Calculated properties

Crystal, Symmetry, Method, Remark, Highest optical phonon frequency at Γ [cm-1]
Mn2CoB2, No. 65, DFT-HSE06, without LO-TO splitting, 845